Task: estimate the LDA result for the Zn4Ga5Al2 (100) surface in No. 12 (10.4 Å film).
Answer: D(E) averaged from about 0.2 eV below to about 0.2 eV above E_F 0.334 states/eV per atom

Task: estimate the OFR2 result for the SrPd2InSi (100) surface in No. 129 (8.7 Å film).
Answer: D(E) averaged from about 0.2 eV below to about 0.2 eV above E_F 0.672 states/eV per atom

Q: What does vdW-DF3-opt2 give for WPtNi in No. 107?
A: The D(E) averaged from about 0.2 eV below to about 0.2 eV above E_F is 0.854 states/eV per atom and the average Fermi velocity is 3.902 10⁵ m/s.

Q: What does PBEsol give for the AmOCl (100) surface in No. 129 (5.9 Å film) (remark: doubtful)?
A: The D(E) averaged from about 0.2 eV below to about 0.2 eV above E_F is 1.385 states/eV per atom and the electron spin polarization in an energy window around E_F is 100 %.

Task: estimate the PBEsol result for the (11-20) surface of Sc4PdZnGa2 in R-3m (11.7 Å film).
Answer: D(E) averaged from about 0.2 eV below to about 0.2 eV above E_F 0.719 states/eV per atom

Q: What does HISS give for a (010)-cut slab of TaPd6Cu5 (about 12 Å thick ({110} on the underlying tetragonal axes))?
A: The D(E) averaged from about 0.2 eV below to about 0.2 eV above E_F is 0.232 states/eV per atom.

Q: What does r²SCAN give for a (11-20)-cut slab of RuCo2PtAl4 (about 8 Å thick ({110} on the underlying cubic axes), with Ga for the outermost Al) (remark: doubtful)?
A: The D(E) averaged from about 0.2 eV below to about 0.2 eV above E_F is 0.514 states/eV per atom.

Q: What does PBEsol give for the (001) surface of MoCoGe in Pnma (3.5 Å film) (remark: doubtful)?
A: The D(E) averaged from about 0.2 eV below to about 0.2 eV above E_F is 0.833 states/eV per atom.

Task: estimate the r²SCAN result for BaCrS2 in No. 129.
Answer: D(E) averaged from about 0.2 eV below to about 0.2 eV above E_F 0.157 states/eV per atom, electron spin polarization in an energy window around E_F 99.98 % and largest atomic spin magnetic moment 3.485 Bohr magnetons

Q: What does LDA give for a (001)-cut slab of La3RhSe2 (about 9 Å thick (on the ordered crystal's own axes))?
A: The D(E) averaged from about 0.2 eV below to about 0.2 eV above E_F is 0.796 states/eV per atom.

Task: estimate the vdW-DF3-opt2 result for the YGeS (100) surface in No. 139 (7.5 Å film).
Answer: D(E) averaged from about 0.2 eV below to about 0.2 eV above E_F 0.474 states/eV per atom

Task: estimate the HSE06 result for the PdCuSn (001) surface in No. 139 (20.3 Å film) (remark: doubtful).
Answer: D(E) averaged from about 0.2 eV below to about 0.2 eV above E_F 0.348 states/eV per atom